Calculated properties

H₁₂Mg₅Re₂ (space group R-3m, no. 166) | Meep, on r2SCAN with the gap of HSE06 | zone efficiency of a planar lens at 633 nm: 50 %